When the reaction HF(g) → F(surface) + 1/2 H2(g) on initially bare Mo(110), after adsorbing 28.6 F per nm² (0.84 nm² cell) is calculated with rev-vdW-DF2//r2SCAN+rVV10 (remark: r2SCAN+rVV10 missed its lab check; a rebuilt layer, which a real surface needn't reach), the mean energy of reaction for building up this coverage from zero is -0.69 eV. When the reaction O(surface) + F2(g) → 2 F(surface) + 1/2 O2(g) on restructured fluorinated (-111)-oriented monoclinic HfO2 surface with F, after exchanging 3.1 × 10¹⁴ O atoms/cm² for 2 F apiece (surface unit cell of 1.31 nm²) is calculated with r2SCAN+rVV10 (remark: not checked against measurements; a rebuilt layer, which a real surface needn't reach), the mean energy of reaction for building up this coverage from zero is -4.52 eV. When the reaction 1/2 Cl2(g) → Cl(surface) on Ge(100) slab with Cl surface coverage of 3.1 atoms per square nanometre, built from the bare p(2×2) surface with buckled dimers (surface unit cell of 1.28 nm²) is calculated with RPBE//r2SCAN+rVV10 (remark: r2SCAN+rVV10 missed its lab check on metals), the mean energy of reaction for building up this coverage from zero is -1.80 eV and the average ΔE of reaction over the coverage range from 1.6 per nm² to the present coverage is -1.78 eV. When the reaction HF(g) → HF(surface, split or whole) on H-terminated Si(100)-(2×1), one H per dimer atom, with 2.5 HF per nm² adsorbed (surface unit cell of 1.18 nm²) is calculated with RPBE//r2SCAN+rVV10 (remark: r2SCAN+rVV10 missed its lab check on metals; a rebuilt layer, which a real surface needn't reach), the mean energy of reaction for building up this coverage from zero is -0.81 eV and the average ΔE of reaction over the coverage range from 1.7 per nm² to the present coverage is -0.66 eV. We ran RPBE//r2SCAN+rVV10 on the reaction F(g) → F(surface) on F-adsorbed Cu(110) (θ = 11.2 F/nm², initially adsorbate-free surface) (surface unit cell of 0.72 nm²) (remark: r2SCAN+rVV10 missed its lab check; a rebuilt layer, which a real surface needn't reach) and found that its mean energy of reaction for building up this coverage from zero is -3.46 eV. When the reaction HCl(g) → HCl(surface, split or whole) on initially bare amorphous Al2O3, after adsorbing 5.4 HCl per nm² (1.11 nm² cell) is calculated with RPA@PBEsol//r2SCAN+rVV10 (remark: not checked against measurements; a rebuilt layer, which a real surface needn't reach; one patch of a glass that a learned potential made), the mean energy of reaction for building up this coverage from zero is -1.30 eV. When the reaction N(surface) + 3/2 Cl2(g) → 3 Cl(surface) + 1/2 N2(g) on formerly bare GaN(10-10) after exchanging 1.0 N per nm² for Cl at 3 Cl per N (surface unit cell of 0.99 nm²) is calculated with HSE06//r2SCAN+rVV10 (remark: not checked against measurements), the mean energy of reaction for building up this coverage from zero is -6.04 eV. When the reaction H2O(g) → O(surface) + H2(g) on O-adsorbed Al(100) (θ = 25.1 O/nm², initially adsorbate-free surface) (surface unit cell of 1.27 nm²) is calculated with rev-vdW-DF2//r2SCAN+rVV10 (remark: r2SCAN+rVV10 missed its lab check; a rebuilt layer, which a real surface needn't reach), the mean energy of reaction for building up this coverage from zero is -2.60 eV. We ran r2SCAN+rVV10 on the reaction O(surface) + F2(g) → 2 F(surface) + 1/2 O2(g) on restructured a-SiO2 with F after substituting 2 F for each of 4.1 O atoms per nm² (surface unit cell of 1.45 nm²) (remark: not checked against measurements; a rebuilt layer, which a real surface needn't reach; one patch of a glass that a learned potential made) and found that its mean energy of reaction for building up this coverage from zero is -4.15 eV. When the reaction OH(surface) + HCl(g) → Cl(surface) + H2O(g) on hydroxylated rutile SnO2(110), with 4.7 terminal OH and 4.7 bridging OH per nm², after replacing 9.3 OH per nm² by Cl (1.29 nm² cell) is calculated with HSE06//r2SCAN+rVV10 (remark: not checked against measurements; sensitive to the slab's thickness), the mean energy of reaction for building up this coverage from zero is 0.04 eV and the average ΔE of reaction over the coverage range from 7.0 per nm² to the present coverage is 0.52 eV. When the reaction OH(surface) + 1/2 Cl2(g) → Cl(surface) + 1/2 O2(g) + 1/2 H2(g) on hydroxylated monoclinic ZrO2(-111), with 4.5 bridging OH per nm², after replacing 1.5 OH per nm² by Cl (1.33 nm² cell) is calculated with rev-vdW-DF2//r2SCAN+rVV10 (remark: not checked against measurements), the mean energy of reaction for building up this coverage from zero is 1.00 eV. We ran rev-vdW-DF2//r2SCAN+rVV10 on the reaction O(surface) + 1/2 S2(g) → S(surface) + 1/2 O2(g) on S-substituted wurtzite ZnO(10-10) (6.0 O per nm² replaced, starting from the bare surface) (surface unit cell of 1.34 nm²) (remark: not checked against measurements) and found that its mean energy of reaction for building up this coverage from zero is 0.75 eV. We ran r2SCAN+rVV10 on the reaction Cl(g) → Cl(surface) on initially bare β-Si3N4(10-10), after adsorbing 9.1 Cl per nm² (1.32 nm² cell) (remark: not checked against measurements; a rebuilt layer, which a real surface needn't reach) and found that its mean energy of reaction for building up this coverage from zero is -3.03 eV. When the reaction HCl(g) → HCl(surface, split or whole) on previously adsorbate-free (110) face of InP loaded with 6.1 HCl per square nanometer (surface unit cell of 1.47 nm²) is calculated with RPBE//r2SCAN+rVV10 (remark: r2SCAN+rVV10 missed its lab check on metals; a rebuilt layer, which a real surface needn't reach), the mean energy of reaction for building up this coverage from zero is -0.81 eV and the average ΔE of reaction over the coverage range from 4.1 per nm² to the present coverage is -0.21 eV. We ran r2SCAN+rVV10 on the reaction O(surface) + 2 HF(g) → 2 F(surface) + H2O(g) on formerly bare MgO(100) after exchanging 8.5 O per nm² for F at 2 F per O (surface unit cell of 1.41 nm²) (remark: not checked against measurements; a rebuilt layer, which a real surface needn't reach) and found that its mean energy of reaction for building up this coverage from zero is -2.39 eV and its average ΔE of reaction over the coverage range from 5.7 per nm² to the present coverage is -2.36 eV. We ran HSE06//r2SCAN+rVV10 on the reaction HF(g) → HF(surface, split or whole) on restructured amorphous InGaZnO4 surface bearing OH groups following uptake of 5.2 HF per nm² (surface unit cell of 1.16 nm²) (remark: not checked against measurements; a rebuilt layer, which a real surface needn't reach; one patch of a glass that a learned potential made) and found that its mean energy of reaction for building up this coverage from zero is -1.06 eV and its average ΔE of reaction over the coverage range from 3.4 per nm² to the present coverage is -0.87 eV. We ran RPBE//r2SCAN+rVV10 on the reaction Cl(g) → Cl(surface) on TiN(111), with a full layer of O in the places of the next N, after adsorbing 9.7 Cl per nm² (surface unit cell of 0.93 nm²) (remark: not checked against measurements; a rebuilt layer, which a real surface needn't reach) and found that its mean energy of reaction for building up this coverage from zero is -2.42 eV. We ran rev-vdW-DF2//r2SCAN+rVV10 on the reaction H(g) → H(surface) on H-adsorbed Ru(0001) (θ = 5.3 H/nm², initially adsorbate-free surface) (surface unit cell of 0.76 nm²) (remark: r2SCAN+rVV10 missed its lab check) and found that its mean energy of reaction for building up this coverage from zero is -3.03 eV. We ran r2SCAN+rVV10 on the reaction HF(g) → F(surface) + 1/2 H2(g) on F-adsorbed AlN(10-10) (θ = 8.6 F/nm², initially adsorbate-free surface) (surface unit cell of 0.93 nm²) (remark: not checked against measurements; a rebuilt layer, which a real surface needn't reach) and found that its mean energy of reaction for building up this coverage from zero is -1.53 eV. When the reaction 1/2 Cl2(g) → Cl(surface) on initially bare cubic TaN(100), after adsorbing 20.8 Cl per nm² (0.77 nm² cell) is calculated with r2SCAN+rVV10 (remark: not checked against measurements; a rebuilt layer, which a real surface needn't reach; r2SCAN+rVV10's magnetism here may be an artefact; the slab may be too thin; the starting surface has a lower form), the mean energy of reaction for building up this coverage from zero is -2.32 eV and the average ΔE of reaction over the coverage range from 15.6 per nm² to the present coverage is -2.05 eV. We ran rev-vdW-DF2//r2SCAN+rVV10 on the reaction OH(surface) + 1/2 F2(g) → F(surface) + 1/2 O2(g) + 1/2 H2(g) on hydroxylated β-Ga2O3(010), with 5.8 terminal OH and 5.8 bridging OH per nm², after replacing 8.7 OH per nm² by F (1.37 nm² cell) (remark: not checked against measurements; a rebuilt layer, which a real surface needn't reach) and found that its mean energy of reaction for building up this coverage from zero is -0.48 eV. We ran r2SCAN+rVV10 on the reaction 1/2 O2(g) → O(surface) on Cl/Si0.5Ge0.5(100)-(2×1) (one Cl per dimer atom) + 19.6 O(ads) per nm² (surface unit cell of 1.23 nm²) (remark: this method missed its lab check on metals; a rebuilt layer, which a real surface needn't reach; one random arrangement of the alloy) and found that its mean energy of reaction for building up this coverage from zero is -3.92 eV and its average ΔE of reaction over the coverage range from 13.1 per nm² to the present coverage is -4.04 eV. We ran RPBE//r2SCAN+rVV10 on the reaction 1/2 H2(g) → H(surface) on H-adsorbed NiAl(110) (θ = 1.1 H/nm², initially adsorbate-free surface) (surface unit cell of 0.92 nm²) (remark: r2SCAN+rVV10 missed its lab check) and found that its mean energy of reaction for building up this coverage from zero is -0.17 eV. We ran r2SCAN+rVV10 on the reaction 1/2 Br2(g) → Br(surface) on Br-adsorbed Ir(111) (θ = 7.9 Br/nm², initially adsorbate-free surface) (surface unit cell of 0.76 nm²) (remark: this method missed its lab check) and found that its mean energy of reaction for building up this coverage from zero is -1.72 eV and its average ΔE of reaction over the coverage range from 5.2 per nm² to the present coverage is -1.19 eV.